DFT results

crystal  space group  functional  remark  result  lab value
Rb4HfSe4  I-42m  HSE  doubtful: two programs disagree under PBEsol  lattice constant c 13.92 Å  -
LiNbO3-type ZnTiO3  R3c  vdW-DF-cx  -  computed band gap 3.0 eV  ZnTiO3 (R-3): band gap = 3.06 eV